DFT results

1. am-InGaZnO4, Zn atom (bonded to 4 O at 1.91 to 2.07 Å), defect-free, melt-quenched sample 8: HSE06 on r2SCAN geometries (remark: such values missed their lab check; a learned potential made the glass) ⁶⁷Zn quadrupolar coupling constant C_Q 33.1 MHz